compound; symmetry; system; functional; result
Cd₂SeTe; R3m, rhombohedral; -; DFT (PBE); "lattice parameter a 4.533 Å; lattice parameter c 22.20 Å; theoretical density 5.440 g/cm^3; mean nearest-neighbour distance 2.730 Å; closest atom–atom distance 2.679 Å"
MgCdF4; Cmmm; O substituting for F (4-fold site), under +1.5% of biaxial strain in the (010) plane ({110} on the underlying tetragonal axes), 12.5% O; DFT (PBEsol); "lattice parameter a 6.953 Å; lattice constant b 7.060 Å; lattice parameter c 3.290 Å; average bond length at the dopant site (4 nearest neighbors) 2.249 Å; lattice volume change on a per-atom basis 0.235 %"